Simulation summary

At the r²SCAN level, an O atom (bonded to 2 In and 1 Ga; 2.98 Å from the defect) at an O vacancy holding two H (charge 0; as two H on metals; the missing O was bonded to 2 In, 1 Ga and 1 Zn; nearest metals Ga at 1.8 Å, In at 2.2 Å, In at 2.3 Å, Zn at 2.3 Å and In at 3.6 Å) in amorphous InGaZnO<sub>4</sub> generated with a cooling rate of 270 K/ps (remark: not checked against measurements; a learned potential made the glass; with the core hole its sign may differ) shows an initial-state O 1s binding-energy shift (relative to its element's mean in the defect-free film) of -0.35 eV and an initial-state O 1s binding-energy shift (relative to the same atom without the defect) of -0.28 eV.
According to r²SCAN, an O atom (bonded to 4 In; to 3 In without the defect; 3.94 Å from the defect) at interstitial H (charge -1; as H on metal; nearest metals In at 1.8 Å, In at 1.9 Å, In at 3.2 Å, In at 3.3 Å and In at 3.4 Å) in In<sub>2</sub>O<sub>3</sub> in the amorphous phase (remark: not checked against measurements; a learned potential made the glass; usually not the lowest form at this charge; includes a lasting rearrangement of the glass; without the cell's charged background, about 0.2 eV higher per unit of positive charge; with the core hole its sign may differ) has an initial-state O 1s binding-energy shift (relative to its element's mean in the defect-free film) of -0.25 eV and an initial-state O 1s binding-energy shift (relative to the same atom without the defect) of 0.46 eV.
At the r²SCAN level, an O atom (bonded to 2 In and 2 Zn; 3.64 Å from the defect) at interstitial H (charge +1; as a hydroxyl; nearest metals Zn at 2.4 Å, Zn at 2.5 Å, Ga at 2.6 Å, In at 2.7 Å and In at 2.8 Å) in amorphous phase of In-Ga-Zn-O with 4:2:3 cation stoichiometry (remark: not checked against measurements; a learned potential made the glass; without the cell's charged background, about 0.2 eV higher per unit of positive charge; with the core hole its sign may differ) shows an initial-state O 1s binding-energy shift (relative to its element's mean in the defect-free film) of 0.04 eV and an initial-state O 1s binding-energy shift (relative to the same atom without the defect) of 0.09 eV.
According to r²SCAN, an O atom (bonded to 2 Ga and 1 Zn; 3.16 Å from the defect) at an O vacancy (charge +2; the missing O was bonded to 3 Ga; nearest metals Ga at 2.3 Å, Ga at 2.6 Å, Ga at 2.8 Å, Ga at 2.8 Å and Zn at 2.9 Å) in amorphous phase of In-Ga-Zn-O with 1:3:2 cation stoichiometry (remark: not checked against measurements; a learned potential made the glass; without the cell's charged background, about 0.2 eV higher per unit of positive charge; with the core hole its sign may differ) has an initial-state O 1s binding-energy shift (relative to its element's mean in the defect-free film) of 0.09 eV and an initial-state O 1s binding-energy shift (relative to the same atom without the defect) of 0.09 eV.
At the r²SCAN level, an O atom (bonded to 3 Ga; 3.00 Å from the defect) at an O vacancy holding one H (charge +1; as H on metal; the missing O was bonded to 3 Ga; nearest metals Ga at 2.0 Å, Ga at 2.2 Å, Ga at 2.7 Å, Ga at 3.0 Å and Ga at 3.3 Å) in amorphous oxide of In and Ga in the atomic ratio 1:5 (remark: not checked against measurements; a learned potential made the glass; includes a lasting rearrangement of the glass; without the cell's charged background, about 0.2 eV higher per unit of positive charge; with the core hole its sign may differ) shows an initial-state O 1s binding-energy shift (relative to its element's mean in the defect-free film) of 0.45 eV and an initial-state O 1s binding-energy shift (relative to the same atom without the defect) of 0.58 eV.
According to r²SCAN, an O atom (bonded to 2 In and 2 Zn; 2.74 Å from the defect) at an O vacancy holding two H (charge 0; as two H on metals; the missing O was bonded to 1 In and 2 Zn; nearest metals Zn at 2.2 Å, In at 2.2 Å, Zn at 2.4 Å, In at 2.9 Å and Zn at 3.2 Å) in amorphous phase of In-Ga-Zn-O with 2:1:3 cation stoichiometry (remark: not checked against measurements; a learned potential made the glass; with the core hole its sign may differ) has an initial-state O 1s binding-energy shift (relative to its element's mean in the defect-free film) of -0.26 eV and an initial-state O 1s binding-energy shift (relative to the same atom without the defect) of 0.35 eV.
According to r²SCAN, an O atom (bonded to 2 In, 1 Ga and 1 Zn; 2.44 Å from the defect) at interstitial H (charge -1; as H on metal; nearest metals Zn at 1.8 Å, In at 2.0 Å, In at 2.1 Å, Zn at 3.2 Å and In at 3.3 Å) in amorphous In-Ga-Zn oxide (In:Ga:Zn = 10:1:1) (remark: not checked against measurements; a learned potential made the glass; usually not the lowest form at this charge; without the cell's charged background, about 0.2 eV higher per unit of positive charge; with the core hole its sign may differ) has an initial-state O 1s binding-energy shift (relative to its element's mean in the defect-free film) of 0.08 eV and an initial-state O 1s binding-energy shift (relative to the same atom without the defect) of -0.24 eV.
At the r²SCAN level, an O atom (bonded to 3 Ga; 3.70 Å from the defect) at an O vacancy (charge 0; the missing O was bonded to 1 In and 2 Ga; nearest metals In at 1.4 Å, Ga at 2.0 Å, Ga at 2.5 Å, Zn at 3.5 Å and Ga at 3.5 Å) in amorphous phase of In-Ga-Zn-O with 2:3:1 cation stoichiometry (remark: not checked against measurements; a learned potential made the glass; with the core hole its sign may differ) shows an initial-state O 1s binding-energy shift (relative to its element's mean in the defect-free film) of -0.83 eV and an initial-state O 1s binding-energy shift (relative to the same atom without the defect) of 0.01 eV.
According to r²SCAN, interstitial H (charge +1) in amorphous oxide of In and Ga in the atomic ratio 3:1 (remark: not checked against measurements; a learned potential made the glass; without the cell's charged background, about 0.2 eV higher per unit of positive charge; with the core hole its sign may differ; some sites aren't minima in HSE06; some sites include a lasting rearrangement of the glass) has an initial-state O 1s binding-energy shift (averaged over the O other than a hydroxyl's within 4 Å of the defect, relative to the same atoms without it, mean over 16 sites) of 0.09 eV, an initial-state O 1s binding-energy shift (averaged over the O other than a hydroxyl's within 4 Å of the defect, relative to the same atoms without it, lowest of 16 sites) of -0.02 eV and an initial-state O 1s binding-energy shift (averaged over the O other than a hydroxyl's within 4 Å of the defect, relative to the same atoms without it, highest of 16 sites) of 0.17 eV.
According to r²SCAN, an O atom (bonded to 1 In, 1 Ga and 2 Zn; 3.63 Å from the defect) at an O vacancy (charge +2; the missing O was bonded to 1 Ga and 3 Zn; nearest metals Ga at 1.8 Å, Zn at 2.0 Å, Zn at 2.2 Å, Zn at 2.7 Å and In at 3.6 Å) in amorphous phase of In-Ga-Zn-O with 2:1:2 cation stoichiometry (remark: not checked against measurements; a learned potential made the glass; without the cell's charged background, about 0.2 eV higher per unit of positive charge; with the core hole its sign may differ) has an initial-state O 1s binding-energy shift (relative to its element's mean in the defect-free film) of 0.16 eV and an initial-state O 1s binding-energy shift (relative to the same atom without the defect) of 0.12 eV.
At the r²SCAN level, an O atom (bonded to 1 Ga and 2 Zn; 2.80 Å from the defect) at an O vacancy holding two H (charge 0; as two H on metals; the missing O was bonded to 1 Ga and 3 Zn; nearest metals Ga at 1.9 Å, Zn at 2.0 Å, Zn at 2.0 Å, Zn at 2.3 Å and Ga at 3.4 Å) in amorphous phase of In-Ga-Zn-O with 1:3:6 cation stoichiometry (remark: not checked against measurements; a learned potential made the glass; with the core hole its sign may differ) shows an initial-state O 1s binding-energy shift (relative to its element's mean in the defect-free film) of -0.66 eV and an initial-state O 1s binding-energy shift (relative to the same atom without the defect) of 0.06 eV.
According to r²SCAN, an O atom (bonded to 2 In and 2 Zn; 3.91 Å from the defect) at an O vacancy (charge 0; the missing O was bonded to 1 In and 3 Zn; nearest metals In at 1.3 Å, Zn at 1.7 Å, Zn at 2.4 Å, Zn at 2.6 Å and Zn at 3.5 Å) in amorphous In-Zn oxide (In:Zn = 1:2) (remark: not checked against measurements; a learned potential made the glass; with the core hole its sign may differ) has an initial-state O 1s binding-energy shift (relative to its element's mean in the defect-free film) of -0.30 eV and an initial-state O 1s binding-energy shift (relative to the same atom without the defect) of -0.01 eV.